Task: estimate the r2SCAN meta-GGA result for orthorhombic ordered Zn0.25Cd0.75Se0.25Te0.75 in Pmm2.
Answer: hole conductivity effective mass (directional harmonic mean) 0.221 m_0